{"formula": "PtNi3GeSi3", "sg": "Pm", "case": "+1% uniaxial strain along [100]", "xc": "PET-OMAD-S (machine-learned potential)", "V/N [A^3/atom]": 13.0}
{"formula": "HfGeSi2O8", "sg": "P2", "xc": "MACE-MPA-0 (machine-learned potential)", "relative energy vs. C222 ordering [meV atom⁻¹]": -15.86}